Calculated properties

At the DFT (PBE) level, CuTiGe (Cmcm) shows a volume per atom of 14.8 Å^3/atom.
At the MACE-MPA-0 (machine-learned potential) level, FeCoNi (P2/m) shows a volume per atom of 11.4 Å^3/atom.
According to PET-OMat-S (machine-learned potential), Ga5PAs4 (R3m, #160) has a volume per atom of 23.2 Å^3/atom.
According to DFT (PBEsol), KTiPBr (R3m) has a volume per atom of 23.4 Å^3/atom.